Computed values

Li2Y2USe6 (No. 12) by r²SCAN+rVV10 -> mean atoms-in-molecules (AIM) charge on Li 0.91 e, mean atoms-in-molecules (AIM) charge on Y 1.95 e, mean atoms-in-molecules (AIM) charge on U 1.99 e, mean atoms-in-molecules (AIM) charge on Se -1.28 e
La2Ni4Sb3P (P-4m2) by r2SCAN meta-GGA -> mean atoms-in-molecules (AIM) charge on La 1.55 e, mean atoms-in-molecules (AIM) charge on Ni -0.31 e, mean atoms-in-molecules (AIM) charge on Sb -0.37 e, mean atoms-in-molecules (AIM) charge on P -0.73 e
monoclinic FeOF (P2$_{1}$) by r²SCAN+U -> mean atoms-in-molecules (AIM) charge on Fe 1.99 e, mean atoms-in-molecules (AIM) charge on O -1.20 e, mean atoms-in-molecules (AIM) charge on F -0.79 e
tetragonal La$_{4}$RhIn$_{3}$ (P4/mmm) by r2SCAN meta-GGA -> mean atoms-in-molecules (AIM) charge on La 1.19 e, mean atoms-in-molecules (AIM) charge on Rh -1.54 e, mean atoms-in-molecules (AIM) charge on In -1.08 e
rhombohedral Ag$_{2}$Ga$_{5}$ (R-3m) by r2SCAN meta-GGA -> mean atoms-in-molecules (AIM) charge on Ag -0.13 e, mean atoms-in-molecules (AIM) charge on Ga 0.05 e
rhombohedral Sr$_{2}$Pd$_{6}$AlAs (R-3m) by r2SCAN meta-GGA -> mean atoms-in-molecules (AIM) charge on Sr 1.46 e, mean atoms-in-molecules (AIM) charge on Pd -0.76 e, mean atoms-in-molecules (AIM) charge on Al 1.88 e, mean atoms-in-molecules (AIM) charge on As -0.22 e
tetragonal Nb$_{4}$Co$_{5}$As$_{5}$ (I-4) by r2SCAN meta-GGA -> mean atoms-in-molecules (AIM) charge on Nb 1.31 e, mean atoms-in-molecules (AIM) charge on Co -0.41 e, mean atoms-in-molecules (AIM) charge on As -0.64 e
orthorhombic Ca$_{6}$AgGa$_{5}$ (Cmmm) by r2SCAN meta-GGA -> mean atoms-in-molecules (AIM) charge on Ca 1.31 e, mean atoms-in-molecules (AIM) charge on Ag -1.24 e, mean atoms-in-molecules (AIM) charge on Ga -1.32 e
Ba4Au3Sn (Pmm2) by r2SCAN meta-GGA -> mean atoms-in-molecules (AIM) charge on Ba 1.19 e, mean atoms-in-molecules (AIM) charge on Au -1.22 e, mean atoms-in-molecules (AIM) charge on Sn -1.11 e
monoclinic MgAuZn$_{3}$ (P2$_{1}$/m) by r2SCAN meta-GGA -> mean atoms-in-molecules (AIM) charge on Mg 1.60 e, mean atoms-in-molecules (AIM) charge on Au -1.49 e, mean atoms-in-molecules (AIM) charge on Zn -0.04 e
monoclinic Tl$_{5}$At$_{3}$Br$_{2}$ (C2/m) by r²SCAN+rVV10 -> mean atoms-in-molecules (AIM) charge on Tl 0.58 e, mean atoms-in-molecules (AIM) charge on At -0.52 e, mean atoms-in-molecules (AIM) charge on Br -0.67 e
CrS2 (Fd-3m) by r2SCAN meta-GGA -> mean atoms-in-molecules (AIM) charge on Cr 1.39 e, mean atoms-in-molecules (AIM) charge on S -0.69 e
tetragonal RbScSe$_{4}$ (P4/nbm) by r²SCAN+rVV10 -> mean atoms-in-molecules (AIM) charge on Rb 0.80 e, mean atoms-in-molecules (AIM) charge on Sc 1.77 e, mean atoms-in-molecules (AIM) charge on Se -0.64 e
monoclinic Sr$_{2}$CaLaSe$_{4}$ (P2/m) by r²SCAN+rVV10 -> mean atoms-in-molecules (AIM) charge on Sr 1.45 e, mean atoms-in-molecules (AIM) charge on Ca 1.48 e, mean atoms-in-molecules (AIM) charge on La 1.68 e, mean atoms-in-molecules (AIM) charge on Se -1.51 e
tetragonal MoMn$_{2}$GaN (P4/mmm) by r2SCAN meta-GGA -> mean atoms-in-molecules (AIM) charge on Mo 0.59 e, mean atoms-in-molecules (AIM) charge on Mn 0.71 e, mean atoms-in-molecules (AIM) charge on Ga -0.36 e, mean atoms-in-molecules (AIM) charge on N -1.64 e
Na3Mg2CoO6 (C2/m) by r²SCAN+U -> mean atoms-in-molecules (AIM) charge on Na 0.86 e, mean atoms-in-molecules (AIM) charge on Mg 1.74 e, mean atoms-in-molecules (AIM) charge on Co 1.77 e, mean atoms-in-molecules (AIM) charge on O -1.31 e
MgGa4Al4 (I4/mmm) by r2SCAN meta-GGA -> mean atoms-in-molecules (AIM) charge on Mg 1.56 e, mean atoms-in-molecules (AIM) charge on Ga -0.59 e, mean atoms-in-molecules (AIM) charge on Al 0.20 e
orthorhombic Ba$_{2}$SrAl$_{2}$Si$_{2}$ (Immm) by r2SCAN meta-GGA -> mean atoms-in-molecules (AIM) charge on Ba 1.13 e, mean atoms-in-molecules (AIM) charge on Sr 1.35 e, mean atoms-in-molecules (AIM) charge on Si -2.24 e
Rb2HgTeS (P21/m) by r²SCAN+rVV10 -> mean atoms-in-molecules (AIM) charge on Rb 0.80 e, mean atoms-in-molecules (AIM) charge on Hg 0.15 e, mean atoms-in-molecules (AIM) charge on Te -0.70 e, mean atoms-in-molecules (AIM) charge on S -1.05 e
hexagonal Rb$_{3}$IrF$_{8}$ (P6$_{3}$mc) by r2SCAN meta-GGA -> mean atoms-in-molecules (AIM) charge on Rb 0.91 e, mean atoms-in-molecules (AIM) charge on Ir 2.44 e, mean atoms-in-molecules (AIM) charge on F -0.65 e
tetragonal Ba$_{2}$CaAg$_{2}$ (P4/mbm) by r2SCAN meta-GGA -> mean atoms-in-molecules (AIM) charge on Ba 1.03 e, mean atoms-in-molecules (AIM) charge on Ca 0.66 e, mean atoms-in-molecules (AIM) charge on Ag -1.36 e
monoclinic C$_{10}$H$_{11}$ClO$_{3}$ (Cc) by r²SCAN+rVV10 -> mean atoms-in-molecules (AIM) charge on C 0.30 e, mean atoms-in-molecules (AIM) charge on H 0.07 e, mean atoms-in-molecules (AIM) charge on O -1.15 e, mean atoms-in-molecules (AIM) charge on Cl -0.30 e
Cu3Ag (C2/m) by r2SCAN meta-GGA -> mean atoms-in-molecules (AIM) charge on Cu 0.05 e, mean atoms-in-molecules (AIM) charge on Ag -0.14 e
monoclinic Ag$_{7}$Au$_{4}$Sb (C2/m) by r2SCAN meta-GGA -> mean atoms-in-molecules (AIM) charge on Ag 0.15 e, mean atoms-in-molecules (AIM) charge on Au -0.32 e, mean atoms-in-molecules (AIM) charge on Sb 0.24 e
trigonal Rb$_{3}$Ag$_{2}$CaF$_{9}$ (P-3m1) by r2SCAN meta-GGA -> mean atoms-in-molecules (AIM) charge on Rb 0.91 e, mean atoms-in-molecules (AIM) charge on Ag 1.24 e, mean atoms-in-molecules (AIM) charge on Ca 1.65 e, mean atoms-in-molecules (AIM) charge on F -0.76 e
Ca6Rh5O15 (R32) by r2SCAN meta-GGA -> mean atoms-in-molecules (AIM) charge on Ca 1.62 e, mean atoms-in-molecules (AIM) charge on Rh 1.39 e, mean atoms-in-molecules (AIM) charge on O -1.11 e
orthorhombic ZrPd$_{2}$In$_{2}$ (Pmmn) by r2SCAN meta-GGA -> mean atoms-in-molecules (AIM) charge on Zr 1.67 e, mean atoms-in-molecules (AIM) charge on Pd -1.11 e, mean atoms-in-molecules (AIM) charge on In 0.27 e
orthorhombic Ca$_{4}$PtAu$_{3}$ (Pmm2) by r2SCAN meta-GGA -> mean atoms-in-molecules (AIM) charge on Ca 1.40 e, mean atoms-in-molecules (AIM) charge on Pt -1.60 e, mean atoms-in-molecules (AIM) charge on Au -1.34 e
triclinic C$_{20}$H$_{13}$ClO$_{2}$S (P-1) by r²SCAN+rVV10 -> mean atoms-in-molecules (AIM) charge on C 0.02 e, mean atoms-in-molecules (AIM) charge on H 0.07 e, mean atoms-in-molecules (AIM) charge on O -1.24 e, mean atoms-in-molecules (AIM) charge on S 1.41 e, mean atoms-in-molecules (AIM) charge on Cl -0.26 e
C6H4S4 (P21/c) by r²SCAN+rVV10 -> mean atoms-in-molecules (AIM) charge on C -0.22 e, mean atoms-in-molecules (AIM) charge on H 0.11 e, mean atoms-in-molecules (AIM) charge on S 0.22 e
BaPdAlSi2 (No. 119) by r2SCAN meta-GGA -> mean atoms-in-molecules (AIM) charge on Ba 1.17 e, mean atoms-in-molecules (AIM) charge on Pd -0.77 e, mean atoms-in-molecules (AIM) charge on Al 1.69 e, mean atoms-in-molecules (AIM) charge on Si -1.04 e
Cs5GaBr6 (C2/m) by r²SCAN+rVV10 -> mean atoms-in-molecules (AIM) charge on Cs 0.83 e, mean atoms-in-molecules (AIM) charge on Ga 0.68 e, mean atoms-in-molecules (AIM) charge on Br -0.81 e